1. Al (100) [Fm-3m]/CaSnF6 (11-20) [R-3] interface, coincidence cell 3: r2SCAN+rVV10 with HSE06 band edges (remark: this method failed a lab check: a barrier's change between two metals on one substrate) n-type Schottky barrier 0.431 eV, p-type Schottky barrier 7.54 eV
2. R-3m NaScO2(0001) on R-3m RbDyO2(0001): r2SCAN+rVV10 work of separation 1.42 J m⁻², smallest cross-interface atomic separation 2.37 angstrom, potential step due to the interface dipole 0.860 eV
3. P4mm PbTiO3(100) on I-42d MgGeP2(001): r2SCAN+rVV10 work of separation 1.13 J m⁻², smallest cross-interface atomic separation 1.94 angstrom, potential step due to the interface dipole -0.727 eV
4. film of LiF (100) [Fm-3m] on OsAl2 (001) [I4/mmm]: r2SCAN+rVV10 work of separation 0.400 J m⁻², smallest cross-interface atomic separation 1.90 angstrom, potential step due to the interface dipole -1.51 eV
5. MgCl2 (0001) [P-3m1]/Ag2GeS3 (100) [Cmc2_1]: r2SCAN+rVV10 with HSE06 band edges hole barrier from the film into the substrate -2.86 eV, electron barrier from the substrate into the film 2.52 eV
6. film of Ag (111) [Fm-3m] on Ba3V2O8 (0001) [R-3m]: r2SCAN+rVV10 smallest cross-interface atomic separation 3.09 angstrom, potential step due to the interface dipole 1.92 eV
7. film of Si2N2O (010) [Cmc2_1] on TeO2 (101) [P4_12_12]: r2SCAN+rVV10 work of separation 1.70 J m⁻², smallest cross-interface atomic separation 1.59 angstrom, potential step due to the interface dipole 0.0693 eV
8. rhombohedral GaTa2Zr2B6 [R-3m], (0001) surface: DFT (r2SCAN) surface energy σ 2.1 J m⁻²